Computed values

compound  space group  functional  remark  magnetic moment [μB/atom]
Hf3Co2Si3  Cmcm  r²SCAN  the magnetic order is undecided  0.16
NaPt6Ge4  P-6m2  r²SCAN  -  0.00